When an extra Ca atom in amorphous AlN (charge 0, mean over cells' lowest sites) is calculated with DFT-r2SCAN (remark: this method missed its lab check; a learned potential made the glass), the distance from Ca to its nearest atom is 2.28 Å.

When decomposition of adsorbed CH$_{3}$OH to adsorbed CH$_{3}$ and adsorbed OH on the Rh(111) surface is calculated with rev-vdW-DF2 (remark: this method missed its lab check), the activation barrier from the adsorbed reactant is 1.83 eV and the energy of the transition state relative to the gas-phase reactant is 1.17 eV.

When Si_Ni-V_Ni pair in NiSi [Pnma, orthorhombic] is calculated with DFT-r2SCAN (remark: not checked against measurements; a lower path may exist), the migration volume (along b) is 6.4 Å³, the Vineyard attempt frequency (along b) is 21 THz and the magnitude of the saddle's imaginary frequency (along b) is 4.0 THz.

When the elementary reaction SiH$_{4}$* → SiH$_{3}$* + H* on the Si-terminated (111) surface of C54-phase TiSi$_{2}$ at a preadsorbed Cl coverage of 7.3 nm⁻² (slab area 1.36 × 10⁻¹⁴ cm² per cell) is calculated with harmonic transition-state theory on rev-vdW-DF2 (remark: this method missed its lab check on clean surfaces' barriers; the surface itself rearranges; the layer rearranges into a lower form than its reference; the layer has a lower arrangement that the search missed; counts from the reactant's rearranged layer; the top may be too high, as its layer is in a higher form than the reactant's; may include a further rebuilding of the surface), the log10 of the forward rate constant in s⁻¹ (200 °C) is 5.3, the log10 of the forward rate constant in s⁻¹ (300 °C) is 6.2 and the log10 of the forward rate constant in s⁻¹ (400 °C) is 6.9.

We ran rev-vdW-DF2 on the reaction Ir(C2H4)(Cp)* → Ir(C2H4)* + (Cp)* on Si-terminated IrSi(011) (axes b < a < c) (remark: this method puts whole depositions too far uphill) and found that its reaction energy (each species adsorbed separately) is -0.20 eV.

When V/N co-substituted polar orthorhombic HfO$_{2}$, V at 6.25% of the cation sublattice and N at 3.12% of the anion sublattice (zero stress, one Hf$_{30}$V$_{2}$O$_{62}$N$_{2}$ SQS supercell, best unconstrained minimum-energy path found for switching 32 f.u.) is calculated with HSE06 on r2SCAN+rVV10 geometries (remark: the saddle is unconfirmed), the calculated band gap (at the transition state) is 4.03 eV.

We ran r2SCAN+rVV10 on the reaction Hf(NMe2)4 → C8H23HfN4* + H* (by C-H scission; Hf(NMe2)4 = tetrakis(dimethylamido)hafnium) at a full inhibitor layer of acetylacetone (enol) (bound by Hacac → C5H7O2* + ½ H2; 2.7 per nm²) on clean W(110) (1.48 nm² of surface per supercell) (remark: not checked against measurements; a product has no bond to the surface, and might desorb) and found that its reaction energy (from the separated reactants to the adsorbed products) is 0.07 eV.

When Gd-doped wurtzite GaN with Gd on 8.33% of cation sites (zero pressure, one Ga$_{44}$Gd$_{4}$N$_{48}$ SQS) is calculated with r2SCAN+rVV10, the mean Bader charge of Ga is 1.65 e, the mean Bader charge of Gd is 1.90 e and the mean Bader charge of N is -1.67 e.

When the reaction Ru(MeCp)2(g) + 12 O2(g) → Ru(s) + 12 CO2(g) + 7 H2(g) is calculated with r2SCAN+rVV10//rev-vdW-DF2 (remark: this method missed its lab check, putting depositions too far uphill), the electronic reaction energy is -46.16 eV, the reaction free energy with each gas at 1 bar (200 °C) is -50.21 eV, the reaction free energy with each gas at 1 bar (300 °C) is -50.86 eV and the reaction free energy with each gas at 1 bar (400 °C) is -51.54 eV.

When gaseous COBr2⁻ (doublet, anion of: carbonyl bromide) is calculated with ωB97X-D3(BJ), the zero-point energy is 0.189 eV.

When Ta$_{Si}$ in β-Si$_{3}$N$_{4}$ (overall spin moment 1 μB when the defect charge is 0, 0 μB when it is -1) is calculated with DFT-r2SCAN (remark: the spin is unsure; a lower electronic state was found; such values missed their lab check), the emission width at 0 K (hole capture at charge -1) is 0.63 eV.

We ran PBE0-D3(BJ)//ωB97X-D3(BJ) on the gas-phase electron-impact dissociative ionization XeF$_{2}$ + e⁻ → F⁺ + XeF + 2e⁻ (remark: not checked against measurements) and found that its thermochemical threshold energy at 0 K is 19.62 eV.